Relaxed structures from a DFT study of interstitial H in amorphous In-Si-Zn oxide (In:Si:Zn = 3:1:2)

They can include metastable forms and reference structures, such as a clean host or a free molecule. Learned potentials proposed many of the starting structures, and made any amorphous part.

A periodic cell (HIn30O85Si10Zn20, charge -1), relaxed in HSE06:
146
Lattice="12.1843 0 0 0 12.1843 0 0 0 12.1843" pbc="T T T"
Zn 6.849 9.998 0.009
In 6.553 3.673 0.374
Zn 9.985 10.84 0.361
O 10.621 7 0.636
Zn 3.531 2.321 0.653
O 5.751 11.501 0.737
In 3.638 11.489 0.809
In 3.688 8.214 0.88
O 0.637 2.565 0.951
O 1.506 10.988 1.091
O 8.382 10.026 1.187
O 1.559 8.32 1.269
O 5.463 2.196 1.422
O 7.424 7.331 1.356
In 0.576 0.593 1.46
O 10.736 0.04 1.586
O 8.412 1.23 1.559
Zn 9.148 8.155 1.564
O 3.647 3.982 1.764
O 1.37 5.538 1.86
O 2.759 0.949 1.977
Zn 6.508 0.678 2.117
O 10.233 4.649 2.098
O 3.872 6.635 2.115
In 12.139 7.441 2.212
In 0.089 3.953 2.302
Si 2.919 5.304 2.279
O 3.832 9.819 2.255
O 6.958 4.357 2.378
Si 9.65 0.787 2.543
O 10.657 8.934 2.531
Zn 7.147 6.252 2.856
Zn 7.953 10.539 2.961
In 1.78 10.258 3.061
O 10.232 2.134 3.237
Zn 8.413 3.236 3.235
In 5.251 3.234 3.32
Si 10.118 5.488 3.534
O 6.375 11.488 3.615
O 0.626 12.083 3.599
O 11.659 5.968 3.726
O 9.004 6.638 3.684
O 9.104 12.007 3.729
O 6.998 2.056 3.803
O 2.971 5.176 3.901
O 0.662 8.802 3.97
In 2.394 1.106 4.063
O 0.647 3.076 4.094
In 4.81 10.24 4.112
Zn 3.963 6.84 4.243
O 5.916 6.558 4.345
In 10.624 9.571 4.441
O 8.461 9.438 4.515
O 3.068 11.246 4.477
O 3.896 2.326 4.588
O 9.614 4.346 4.573
O 3.576 8.551 5.034
In 7.572 0.664 5.216
In 10.86 2.811 5.209
O 5.475 4.2 5.35
In 1.53 4.58 5.298
O 6.04 9.231 5.492
Zn 0.03 12.125 5.563
Si 6.061 5.663 5.686
In 1.528 8.208 5.705
Zn 8.938 6.843 5.795
O 10.67 8.006 5.813
Si 7.584 9.571 5.862
O 2.396 6.37 6.025
O 10.899 10.848 5.989
O 1.795 0.799 6.109
O 8.928 2.065 6.211
O 7.589 5.489 6.19
O 5.911 1.016 6.441
O 7.572 11.058 6.53
Zn 2.644 11.304 6.531
O 11.51 1.469 6.617
In 4.62 2.66 6.58
O 12.044 4.121 6.553
Zn 8.029 3.67 6.872
O 5.186 6.399 6.887
O 8.111 8.412 6.88
In 4.626 8.542 6.939
O 1.386 9.855 6.934
O 2.584 3.768 6.964
Si 11.054 7.592 7.317
O 4.182 10.59 7.345
O 0.462 7.283 7.401
In 1.141 2.26 7.523
O 10.115 6.306 7.521
In 5.865 11.653 7.799
In 2.733 5.743 7.935
Zn 10.556 10.581 7.857
O 6.358 3.523 7.978
H 3.756 2.071 8.1
In 10.076 1.67 8.158
In 11.262 4.773 8.432
O 9.311 3.696 8.456
Zn 5.926 5.348 8.489
O 3.155 7.968 8.587
O 10.953 8.685 8.555
O 5.87 9.103 8.639
In 1.155 8.837 8.728
O 8.308 0.759 8.93
In 7.841 8.507 8.948
O 11.351 12.117 8.859
O 1.717 0.809 9.016
O 8.95 10.388 8.963
O 11.889 2.825 9.085
Zn 6.78 2.139 9.232
O 1.131 5.353 9.224
O 5.375 0.743 9.337
O 4.171 5.212 9.308
O 7.182 6.43 9.414
Zn 8.57 5.049 9.66
Zn 3.507 1.457 9.761
Si 0.534 12.119 9.761
O 1.053 10.554 9.926
Si 8.425 11.6 9.906
In 4.403 8.924 10.031
O 10.329 5.869 10.139
O 6.993 11.071 10.473
O 0.698 7.545 10.606
Si 1.147 5.939 10.752
In 10.543 7.885 10.799
Si 3.883 4.826 10.871
O 8.46 8.246 10.895
O 3.355 3.314 10.997
O 9.342 12.07 11.145
O 0.32 0.614 11.227
O 7.049 2.14 11.201
In 12.175 2.728 11.157
Zn 5.815 0.483 11.29
O 2.712 5.94 11.309
O 3.77 0.741 11.545
O 3.167 9.612 11.515
O 0.223 4.91 11.593
In 6.972 6.788 11.604
O 10.214 3.026 11.692
O 8.056 4.944 11.669
O 5.274 5.14 11.666
O 5.482 8.338 11.734
O 11.159 9.627 11.664
Zn 8.892 1.661 11.846
In 0.993 9.556 11.856
In 10.144 5.051 12.153

A periodic cell (HIn30O85Si10Zn20, charge -1), relaxed in r2SCAN:
146
Lattice="12.1843 0 0 0 12.1843 0 0 0 12.1843" pbc="T T T"
In 10.043 5.012 0.007
Zn 9.872 10.883 0.231
In 6.407 3.721 0.352
Zn 6.736 9.628 0.518
Zn 3.496 2.284 0.663
O 10.574 6.941 0.71
In 3.665 8.211 0.802
In 3.646 11.438 0.849
O 5.839 11.408 0.759
O 0.696 2.549 0.986
O 1.453 10.951 1.198
O 7.355 7.55 1.316
O 8.453 10.041 1.288
O 10.664 0.09 1.448
O 5.444 2.141 1.415
O 1.571 8.321 1.356
In 0.537 0.55 1.487
O 8.494 1.535 1.645
Zn 9.219 8.172 1.633
O 3.616 3.927 1.733
O 2.781 0.921 1.968
O 9.529 4.526 2.046
O 1.475 5.538 2.027
O 4.016 6.613 1.982
Zn 6.53 0.703 2.153
In 12.177 7.322 2.229
O 6.67 4.485 2.316
Si 3.052 5.312 2.286
O 3.914 9.754 2.292
In 0.169 3.877 2.403
Si 9.796 0.965 2.511
O 10.777 8.871 2.598
Zn 7.119 6.334 2.732
Zn 8.209 3.268 2.893
Zn 8.198 10.683 3.033
O 10.69 2.18 3.126
In 1.821 10.089 3.104
O 11.475 5.616 3.348
In 5.166 3.284 3.351
Si 9.867 5.34 3.429
O 6.516 11.534 3.597
O 0.592 11.939 3.628
O 9.235 0.066 3.748
O 8.959 6.653 3.657
O 6.944 2.119 3.759
O 3.372 5.226 3.893
In 2.36 1.066 4.039
Zn 4.21 7.013 3.995
O 0.874 2.891 4.102
O 0.76 8.634 4.14
In 4.911 10.295 4.084
O 6.058 6.568 4.325
O 3.138 11.265 4.43
In 10.844 9.441 4.543
O 9.55 4.28 4.607
O 8.685 9.6 4.564
O 3.693 2.52 4.672
O 3.652 8.509 4.977
In 7.612 0.734 5.18
In 10.904 2.828 5.221
In 2.155 4.075 5.213
O 5.605 4.135 5.34
O 6.177 9.261 5.371
Zn 12.165 12.121 5.478
Si 6.154 5.623 5.638
Zn 8.976 6.856 5.747
O 10.691 7.863 5.848
Si 7.693 9.656 5.845
In 1.736 7.957 5.856
O 1.838 5.916 6
O 1.803 0.766 6.112
O 5.803 0.928 6.21
O 8.925 2.088 6.206
O 7.673 5.524 6.19
O 11.264 10.59 6.242
O 7.629 11.138 6.519
Zn 2.827 11.383 6.452
O 11.422 1.318 6.572
O 0.021 3.861 6.629
In 4.803 2.648 6.746
H 0.554 10.165 6.705
Zn 8.123 3.742 6.826
O 5.229 6.32 6.798
O 8.139 8.434 6.817
In 4.854 8.485 6.876
O 1.518 9.942 6.884
O 2.852 3.485 7.209
O 4.273 10.562 7.302
Si 11.007 7.593 7.424
In 1.053 2.164 7.52
O 10.257 6.17 7.509
O 0.418 7.682 7.663
O 3.061 7.68 7.666
In 5.822 11.797 7.819
O 6.412 3.633 7.94
In 2.644 5.604 7.867
In 10.05 1.681 8.148
Zn 10.494 10.541 8.065
O 9.332 3.696 8.444
In 11.316 4.691 8.448
Zn 5.885 5.456 8.472
O 10.385 8.569 8.601
O 5.95 8.95 8.637
O 4.871 1.445 8.674
In 1.768 8.916 8.835
O 8.221 0.972 8.894
In 7.975 8.49 8.913
O 8.768 10.543 8.996
O 11.274 12.14 8.954
O 1.701 0.806 9.063
O 11.865 2.744 9.145
Zn 6.641 2.295 9.269
O 4.123 5.223 9.282
O 1.081 5.343 9.282
O 7.236 6.417 9.376
Zn 8.576 5.033 9.624
Si 8.127 11.777 9.79
Si 0.493 12.125 9.816
Zn 3.368 1.543 9.882
O 6.495 11.543 9.89
In 4.358 9.161 9.986
O 0.94 10.556 9.951
O 10.306 5.815 10.196
Si 3.813 4.844 10.84
Si 1.076 5.933 10.822
O 0.614 7.516 10.765
In 10.528 7.851 10.832
O 8.437 8.285 10.939
O 3.279 3.316 10.989
O 6.915 2.156 11.178
In 12.172 2.743 11.212
O 8.801 12.056 11.235
O 0.316 0.613 11.292
O 2.658 5.934 11.338
Zn 5.831 0.508 11.453
O 3.877 0.715 11.54
In 6.943 6.824 11.529
O 7.956 4.937 11.649
O 5.196 5.178 11.631
O 10.179 2.992 11.68
O 0.197 4.883 11.703
O 5.457 8.392 11.709
O 11.093 9.644 11.693
O 3.151 9.796 11.707
Zn 8.799 1.732 11.838
In 0.947 9.562 11.9

A periodic cell (HIn30O85Si10Zn20, charge -1), relaxed in HSE06:
146
Lattice="12.1843 0 0 0 12.1843 0 0 0 12.1843" pbc="T T T"
In 10.019 5.007 0.016
Zn 9.869 10.872 0.242
In 6.383 3.727 0.335
Zn 6.729 9.621 0.532
Zn 3.514 2.284 0.67
O 10.556 6.931 0.707
In 3.653 8.231 0.831
In 3.636 11.441 0.845
O 5.823 11.398 0.752
O 0.641 2.532 0.995
O 1.448 10.952 1.197
O 7.348 7.542 1.308
O 8.448 10.033 1.306
O 5.451 2.144 1.417
O 1.56 8.33 1.351
O 10.667 0.079 1.473
In 0.531 0.545 1.5
O 8.496 1.509 1.648
Zn 9.214 8.165 1.646
O 3.635 3.933 1.762
O 2.775 0.922 1.964
O 1.5 5.545 1.989
O 4.024 6.623 1.977
O 9.519 4.517 2.061
Zn 6.524 0.693 2.155
In 12.165 7.332 2.182
O 6.668 4.468 2.297
Si 3.066 5.325 2.286
O 3.903 9.77 2.302
In 0.228 3.899 2.394
Si 9.791 0.952 2.53
O 10.78 8.85 2.624
Zn 7.142 6.31 2.723
Zn 8.21 3.245 2.844
In 1.816 10.113 3.108
Zn 8.192 10.672 3.058
O 10.66 2.169 3.157
O 11.493 5.624 3.279
In 5.185 3.276 3.351
Si 9.892 5.339 3.426
O 8.976 6.645 3.648
O 6.499 11.524 3.597
O 0.614 11.965 3.622
O 9.215 0.057 3.757
O 6.954 2.121 3.759
O 3.34 5.264 3.896
In 2.369 1.078 4.034
Zn 4.235 7.018 3.994
O 0.882 2.923 4.101
In 4.904 10.293 4.096
O 0.779 8.669 4.157
O 6.074 6.556 4.312
O 3.146 11.282 4.417
In 10.85 9.406 4.562
O 8.694 9.593 4.586
O 3.697 2.531 4.654
O 9.637 4.335 4.651
O 3.662 8.512 4.974
In 7.618 0.746 5.183
In 10.923 2.836 5.222
In 2.176 4.082 5.214
O 5.591 4.148 5.338
O 6.177 9.251 5.366
Zn 12.169 12.12 5.478
Si 6.164 5.627 5.632
Zn 8.992 6.838 5.759
In 1.752 7.948 5.847
O 10.694 7.849 5.872
Si 7.686 9.654 5.851
O 1.812 5.908 6.011
O 1.805 0.779 6.102
O 5.831 0.972 6.226
O 8.931 2.092 6.201
O 7.68 5.51 6.173
O 11.284 10.578 6.229
Zn 2.827 11.384 6.432
O 7.602 11.141 6.507
O 11.421 1.323 6.563
O 0.025 3.842 6.654
H 0.572 10.158 6.694
In 4.809 2.671 6.755
Zn 8.122 3.736 6.838
O 5.26 6.343 6.787
O 8.131 8.441 6.832
In 4.854 8.494 6.88
O 1.532 9.945 6.876
O 2.857 3.49 7.195
O 4.302 10.578 7.255
Si 11.024 7.597 7.447
In 1.049 2.16 7.516
O 10.286 6.175 7.543
O 3.063 7.669 7.633
O 0.433 7.71 7.668
In 5.814 11.818 7.804
O 6.407 3.642 7.948
In 2.606 5.609 7.875
In 10.061 1.694 8.135
Zn 10.508 10.534 8.065
O 9.336 3.7 8.447
In 11.313 4.675 8.455
Zn 5.867 5.468 8.469
O 10.397 8.573 8.613
O 4.864 1.449 8.666
O 5.918 8.93 8.663
In 1.797 8.942 8.81
O 8.254 0.986 8.899
In 7.95 8.502 8.917
O 11.278 12.141 8.942
O 8.762 10.545 8.978
O 1.695 0.812 9.058
O 11.855 2.733 9.152
Zn 6.642 2.281 9.262
O 4.097 5.221 9.269
O 1.057 5.344 9.283
O 7.223 6.421 9.383
Zn 8.583 5.056 9.622
Si 8.138 11.784 9.773
Si 0.488 12.131 9.81
Zn 3.366 1.54 9.886
O 0.939 10.564 9.949
O 6.506 11.572 9.853
In 4.331 9.093 10.009
O 10.303 5.811 10.22
Si 3.801 4.838 10.828
Si 1.057 5.917 10.829
O 0.592 7.491 10.798
In 10.526 7.844 10.835
O 8.437 8.278 10.921
O 3.293 3.308 10.993
O 6.901 2.157 11.18
In 12.123 2.728 11.221
O 8.798 12.039 11.226
O 0.305 0.618 11.281
O 2.641 5.912 11.325
Zn 5.828 0.492 11.441
O 3.877 0.706 11.542
In 6.947 6.83 11.526
O 5.185 5.174 11.609
O 10.146 2.997 11.683
O 0.188 4.854 11.7
O 7.939 4.946 11.66
O 5.44 8.373 11.72
O 11.098 9.623 11.714
O 3.151 9.792 11.722
Zn 8.78 1.716 11.838
In 0.95 9.567 11.89
